The Bi_Si defect in AlSiCN (P3m1) (1 of 18 replaced) was studied in r2SCAN, where its a equals 3.111 Å, its cell length c equals 5.068 Å, its mean distance between the dopant and its 4 nearest neighbours equals 2.210 Å and its change in average atomic volume equals 2.228 %.